DFT results

- Pd substituted for Cu at the (211) twin boundary of θ-phase CuAl2, solute on the Cu site 3.1 Å away from the interface plane, boundary area of 0.74 nm² per solute atom: r²SCAN (remark: not checked against measurements) solute segregation energy, referenced to a substitutional site in bulk CuAl2 (negative values favour segregation) -0.12 eV
- Mn substituting for Cu at the coincidence interface of Al-terminated θ-CuAl2(001) with Ti(0001), replacing one Cu atom 2.2 Å from the interface, one solute per 1.08 nm², 3:15 commensurate surface cells, twist angle 15°, in-plane strains of 0.1% and -3.6% in Ti: r²SCAN (remark: not checked against measurements; an idealized interface, with no sites tried inside the Ti; the partner has distorted; the host has moments that may be an artifact; the interface was relaxed in a higher electronic state) solute segregation energy, referenced to a substitutional site in bulk CuAl2 (negative values favour segregation) 0.06 eV
- Co substituting for Cu at the coincidence interface of Al-terminated θ-CuAl2(001) with Ta-terminated WC-type TaN(0001), one solute atom per 1.08 nm², matched at 3:15 surface cells, rotated by 15°, TaN strained by 0.1% and -3.7%: RPBE (remark: not checked against measurements; an idealized interface, with no sites tried inside the TaN) segregation energy at the most stable site, relative to a substitutional site in bulk CuAl2 (negative = favorable segregation) -0.36 eV
- Ti substituting for Cu at the coincidence interface of Al-terminated θ-CuAl2(001) with TiN(001), substituting for Cu 2.2 Å from the interface plane, one solute atom per 0.72 nm², matched at 1:4 surface cells, rotated by 0°, TiN strained by 0.3% and 0.3%: r²SCAN (remark: not checked against measurements; an idealized interface, with no sites tried inside the TiN) solute segregation energy, referenced to a substitutional site in bulk CuAl2 (negative values favour segregation) -0.44 eV